Computed values

compound	theory	remark	reaction energy with each species adsorbed separately [eV]
step in which adsorbed CHCHCCHO and adsorbed O react to give adsorbed CHCHCCO and adsorbed OH on Ir(100)	optB88-vdW//rev-vdW-DF2	not checked against measurements	0.06